First-principles data

Q: What does r²SCAN give for TaON (space group Pca2₁, No. 29)?
A: The volumetric mass density is 10.07 g/cm3, the ΔE vs. competing phases is 101 meV atom⁻¹ and the energy of cohesion is 7.27 eV atom⁻¹.

Q: What does r2SCAN+rVV10 give for TiTeS (space group P3m1, No. 156)?
A: The volumetric mass density is 4.90 g/cm3, the ΔE vs. competing phases is 15 meV atom⁻¹, the energy of cohesion is 4.69 eV atom⁻¹ and the electronic density of states at the Fermi level N(EF) is 0.33 per eV per atom.

Task: estimate the r2SCAN+D4 result for C₁₆H₂₀B₂N₂ (space group P1̄, No. 2).
Answer: volumetric mass density 1.17 g/cm3 and ΔE vs. competing phases 307 meV atom⁻¹

Q: What does vdW-DF-cx give for SiOS (space group C222₁, No. 20)?
A: The volumetric mass density is 2.44 g/cm3 and the ΔE vs. competing phases is 124 meV atom⁻¹.

Experiment gives PdBaF4 (KBrF4 type, I4/mcm) a density of 5.16 g/cm³ (X-ray).
Q: What does r2SCAN+rVV10 give for PdBaF₄ (space group Cmc2₁, No. 36)?
A: The volumetric mass density is 5.54 g/cm3, the ΔE vs. competing phases is 1 meV atom⁻¹ and the energy of cohesion is 4.51 eV atom⁻¹.

Q: What does GGA-PBEsol give for LaSb9As (space group P4/nmm)?
A: The volumetric mass density is 7.04 g/cm3, the ΔE vs. competing phases is 45 meV atom⁻¹ and the electronic density of states at the Fermi level N(EF) is 0.50 per eV per atom.

Task: estimate the r²SCAN result for Zr₂Sc₃N₄ (space group R3̄m, No. 166).
Answer: volumetric mass density 5.23 g/cm3, ΔE vs. competing phases 60 meV atom⁻¹, energy of cohesion 6.59 eV atom⁻¹ and electronic density of states at the Fermi level N(EF) 0.32 per eV per atom

Q: What does r2SCAN+rVV10 give for SnHfSrS₄ (space group Pnma, No. 62)?
A: The volumetric mass density is 5.28 g/cm3, the ΔE vs. competing phases is 26 meV atom⁻¹ and the energy of cohesion is 5.12 eV atom⁻¹.

Task: estimate the r2SCAN+rVV10 result for SnAu₃RbSi₂Te₆ (space group P3, No. 143).
Answer: volumetric mass density 6.42 g/cm3, ΔE vs. competing phases 38 meV atom⁻¹ and energy of cohesion 3.35 eV atom⁻¹

As measured, TaC (NaCl type, Fm-3m) has a density of 14.65 g/cm³ (X-ray) and a cohesive energy of 8.49 eV per atom.
Q: What does r²SCAN give for TaC (space group P6₃/mmc, No. 194)?
A: The volumetric mass density is 14.44 g/cm3, the ΔE vs. competing phases is 8 meV atom⁻¹, the energy of cohesion is 8.47 eV atom⁻¹ and the electronic density of states at the Fermi level N(EF) is 0.25 per eV per atom.

Task: estimate the r²SCAN result for Rb3C6F2 (space group R-3m).
Answer: volumetric mass density 3.30 g/cm3, ΔE vs. competing phases 23 meV atom⁻¹, energy of cohesion 5.57 eV atom⁻¹ and electronic density of states at the Fermi level N(EF) 0.19 per eV per atom

Task: estimate the r2SCAN+U result for V₂Nb₂TiO₆ (space group Cmcm, No. 63).
Answer: volumetric mass density 6.04 g/cm3 and ΔE vs. competing phases 66 meV atom⁻¹